Computed values

| crystal | space group | system | method | remark | result |
|---|---|---|---|---|---|
| planar-constrained hexagonal h-AlN with 16.7% of the cations replaced by Mg and 16.7% by Si | - | -2% biaxial strain relative to the wurtzite phase's (0001) plane, one Al32Mg8Si8N48 SQS cell | r²SCAN | the same calculation in HSE06 missed its lab check | calculated E_gap (counting any defect levels) 3.5 eV |
| bixbyite In2O3 | - | pair made of Zr substituting for In and a native O interstitial, most favourable atomic arrangement for each defect charge | HSE | not checked against measurements | defect relaxation volume in charge state +1 at E_F = E_VBM 7.1 Å3; relaxation volume in charge state +1 with the Fermi level at the conduction band minimum 13.1 Å3; minimum dE_f/dε over defect orientations for biaxial tensile strain in the (001) plane, q = +1, E_F at the VBM -96 meV/%; biaxial strain coefficient of the defect formation energy ((001) plane, tensile positive), highest value over all orientations, charge state +1, Fermi energy at the valence-band edge -51 meV/%; rate of change of the formation energy with uniaxial-stress tensile strain along [110], q = +1, Fermi energy at the valence band edge, lowest value over orientations -54 meV/%; formation energy change per unit tensile strain under [110] uniaxial stress, highest value over orientations, q = +1, E_F at the valence band maximum -8 meV/% |
| gaseous CoH(chd) | - | name: (1,3-cyclohexadiene)hydridocobalt | binary-encounter-Bethe (BEB) theory on G0W0 levels//ωB97X-D3(BJ) | not checked against measurements | maximum of the total ionization cross section σ_ion(E) for electron collisions 19.6 Å²; electron energy E_max at peak ionization cross section 80 eV |
| cubic Mo | Im-3m | vacancy-mediated Ca diffusion, substitutional on the Mo site, paired with V_Mo | r²SCAN | this method missed its lab check on differences between solutes | Q with thermal equilibrium vacancies 4.14 eV; activation energy for diffusion with a frozen-in vacancy concentration 1.03 eV |
| Al(CH3)3(ads) → Al(CH3)2(ads) + CH3(ads) on the Al-terminated (100) surface of RuAl at a PF3 precoverage of 1.9 nm⁻² | - | slab area 1.07 × 10⁻¹⁴ cm² per cell | harmonic transition-state theory on rev-vdW-DF2 | this method missed its lab check on clean surfaces' barriers; an adsorbed state may be short-lived | log10 of the forward rate constant in s⁻¹ at 200 °C 5.6; log10 of the forward rate constant in s⁻¹ at 300 °C 7.0; log10 of the forward rate constant in s⁻¹ at 400 °C 7.9 |
| h-BN | P63/mmc | Mg on B's site next to O on N's site, at the measured lattice, charge -1, spin 1/2, about Cs symmetry, nucleus: O with 2 B at 1.40 to 1.41 Å and 1 Mg at 2.01 Å, part of the defect, 3.48 Å from the atom with the most spin | r²SCAN on HSE06 geometries | - | e²qQ/h for ¹⁷O -5.79 MHz; Voronoi spin population of the atom 0.036 electrons |
| H-covered Ge(110) with one adatom bound to each topmost Ge | - | etch step Cl2(g) → Cl (on a further Ge) + Cl (on the site's own Ge and its neighbour Ge), with the surface's Ge-Ge and Ge-Ge (the named bond) parted (the first reaction of Cl2 near the Ge-Ge chain bond of (*Ge)(*GeH)2GeCl), simulation box with 1.36 nm² in-plane area | RPBE//r²SCAN+rVV10 | r2SCAN+rVV10 missed its lab check on barriers; another bond may react more easily | ΔE‡ relative to the adsorbed reactants 0.68 eV; barrier height relative to the separated reactants 0.77 eV; E_a (reverse) 0.91 eV; overall energy barrier (largest rise from any state to a later one) 0.77 eV |
| a-In–Ga–Zn–O with cation ratio In:Ga:Zn = 3:1:1 | - | Zn atom (bonded to 5 O; 3.29 Å from the defect) at an O vacancy with one H 2.2 Å away (charge -1; as H on metal; the missing O was bonded to 2 In and 1 Zn; the metals nearest to the vacant site are In at 1.6 Å, Zn at 1.7 Å, In at 2.4 Å, Ga at 3.3 Å and In at 3.5 Å) | r²SCAN | not checked against measurements; a learned potential made the glass; it may ionize in a larger cell; metals trap two of the electrons, and in HSE06 such forms are almost never as stable as charge +1; without the cell's charged background, about 0.2 eV higher per unit of positive charge; with the core hole its sign may differ | initial-state Zn 1s core-level binding energy shift relative to the Zn average in the defect-free film -0.20 eV; Zn 1s BE shift (initial state only, same atom, defective minus pristine) 0.12 eV |
| surface reaction SiH2Cl2(ads) → SiH2Cl(ads) + Cl(ads) on Co/Si-terminated CoSi(100) initially covered with CH2CHCH2 at 3.4 per nm² | - | slab area 1.17 × 10⁻¹⁴ cm² per cell | RPBE//rev-vdW-DF2 | the layer rearranges into a higher form than its reference, and a lower one may exist; an adsorbed state may be short-lived; it may split as it lands; the saddle has no imaginary mode on a rigid slab; the reactant is unbound in this method, so this means little | forward activation barrier from the adsorbed reactant 0.34 eV |
| reaction AlH2(N(CH3)3)* → AlH(N(CH3)3)* + H* on Al/Cu-terminated θ-CuAl2(101) | - | - | optB88-vdW//rev-vdW-DF2 | this method puts whole depositions too far uphill | surface reaction energy ΔE, each adsorbate in its own cell -0.15 eV |
| Ga-Zn-O in the amorphous phase (Ga:Zn at. ratio 1:1) | - | O atom (bonded to 2 Ga and 1 Zn; 3.25 Å from the defect) at an O vacancy (charge 0; the missing O was bonded to 1 Ga and 2 Zn; nearest metals Ga at 1.4 Å, Zn at 1.5 Å, Zn at 1.8 Å, Ga at 3.3 Å and Ga at 3.4 Å) | HSE06 on r²SCAN geometries | such values missed their lab check; a learned potential made the glass; the sign means little, as η is near 1 | ¹⁷O quadrupole coupling constant (C_Q) -3.62 MHz |
| free-standing (100) slab of antipolar orthorhombic (Pbca) ZrO2 with 6 cation layers | - | indexed in a 10.1 × 5.3 × 5.1 Å basis, double-sided replacement of oxygen with NH, 1 per side per 27 Å² cell | HSE06 on r²SCAN+rVV10 geometries | not checked against measurements; the bare film is only metastable | surface functionalization energy per O replaced by NH (from the bare film, reactant NH3, byproduct H2O, negative if downhill) 1.204 eV |